Simulation summary

| compound | space group | case | theory | remark | result |
|---|---|---|---|---|---|
| HfO2 | - | recoiling Hf atom, monoclinic baddeleyite structure, axes a < b < c, β = 99°, bonded to 7 O, 192-atom cell at 0 K, kicked about 3° off [100], 33° from pointing at a bonded neighbour, on a line that passes 1.1 Å from the O atom 1.7 Å ahead | r2SCAN molecular dynamics | this method missed its lab check in oxides; may be off, as a trajectory didn't conserve energy well; the damage lies in a narrow window, as a stronger kick left none | displacement threshold energy Ed for creating a stable defect of any kind 13.7 eV |
| aluminium nitride | P6_3mc, No. 186 | nitrogen recoil atom, wurtzite structure, bonded to 4 Al, 192-atom cell at 0 K, kicked along [0.11 0.08 -0.19 -1], 10° from pointing at a bonded neighbour, on a line that passes 0.3 Å from the Al atom 1.9 Å ahead | r2SCAN molecular dynamics | not checked against measurements | displacement threshold energy Ed for creating a stable defect of any kind 49.1 eV; displacement threshold energy Ed for creating a Frenkel pair of any atom 49.1 eV |
| Ge | Fd-3m | recoiling Ge atom, bonded to 4 Ge, 144-atom cell at 0 K, kicked about 3° off [111], 3° from pointing at a bonded neighbour, on a line that passes 0.1 Å from the Ge atom 2.5 Å ahead | r2SCAN molecular dynamics | not checked against measurements | displacement threshold energy Ed for creating a stable defect of any kind 11.4 eV; displacement threshold energy Ed for creating a Frenkel pair of any atom 11.4 eV |
| trisilicon tetranitride | - | nitrogen recoil atom, β-Si3N4 structure, on a threefold axis, bonded to 3 Si, 182-atom cell at 0 K, kicked along [-0.01 0.26 -0.26 -1], 64° from pointing at a bonded neighbour, on a line that passes 1.5 Å from the N atom 2.4 Å ahead | r2SCAN molecular dynamics | not checked against measurements | displacement threshold energy Ed for creating a stable defect of any kind 16.4 eV; displacement threshold energy Ed for creating a Frenkel pair of any atom 16.4 eV |
| SiC | P63mc | recoiling C atom, 4H polytype, on one of the polytype's inequivalent sites, bonded to 4 Si, 192-atom cell at 0 K, kicked along [0.59 -1 0.41 -0.04], 34° from pointing at a bonded neighbour, on a line that passes 0.4 Å from the C atom 3.0 Å ahead | r2SCAN molecular dynamics | not checked against measurements | displacement threshold energy Ed for creating a stable defect of any kind 28.4 eV; displacement threshold energy Ed for creating a Frenkel pair of any atom 28.4 eV |
| aluminium oxide | - | aluminum recoil atom, corundum structure, bonded to 6 O, 190-atom cell at 0 K, kicked along [0.57 0.43 -1 -0.31], 3° from pointing at a bonded neighbour, on a line that passes 0.1 Å from the O atom 1.9 Å ahead | r2SCAN molecular dynamics | this method missed its lab check in oxides | displacement threshold energy Ed for creating a stable defect of any kind 37.4 eV; displacement threshold energy Ed for creating a Frenkel pair of any atom 37.4 eV |
| silicon dioxide | - | oxygen recoil atom, α-quartz structure, bonded to 2 Si, 180-atom cell at 0 K, kicked along [-0.02 0.02 0.01 -1], 43° from pointing at a bonded neighbour, on a line that passes 1.1 Å from the Si atom 1.2 Å ahead | r2SCAN molecular dynamics | this method missed its lab check in oxides | displacement threshold energy Ed for creating a stable defect of any kind 21.6 eV; displacement threshold energy Ed for creating a Frenkel pair of any atom 21.6 eV |